First-principles data

When TiSb (space group Cmcm) is calculated with r2SCAN meta-GGA, the electrons per atom (filled shells, Ti 3d) is 3.0, the band centre from the Fermi level (filled shells, Ti 3d) is -1.50 eV, the electrons per atom (filled shells, Sb 5s) is 1.6, the band centre from the Fermi level (filled shells, Sb 5s) is -9.73 eV, the electrons per atom (filled shells, Sb 5p) is 3.6 and the band centre from the Fermi level (filled shells, Sb 5p) is -3.27 eV.
When InCrCl6 (space group C2, #5) is calculated with r²SCAN+U+rVV10, the mean electron mass is 18.00 electron masses.
When SrUO2(TeO3)2 (space group C2/m, #12) is calculated with r²SCAN+rVV10, the volume is 16.0 Å³ per atom.
When TcBr4 (space group Pbca) is calculated with r²SCAN+rVV10, the electron density of states mass is 8.5 m_e, the effective density of conduction states at 300 K is 6.3e+20 per cm³, the distance to the next conduction band of its spin is 0.00 eV, the hole mass is 20 m_e, the hole density of states mass is 12 m_e and the effective density of valence states at 300 K is 1.1e+21 per cm³.